At the DFT (r2SCAN) level, the (310) surface of tetragonal Zr3Ge [P4_2/n] shows a WF of 3.42 eV.